Calculated properties

Formula & Space group & Case & Method & Frequency below which heat is carried (50%) [cm-1] & Frequency below which heat is carried (90%) [cm-1] \\
\hline
monoclinic CdAl$_4$O$_7$ & C2/c & T = 600 K & DFT (r2SCAN) & 66 & 373 \\
CrF3 & R-3c & at 300 K & r2SCAN+U & 94 & 309 \\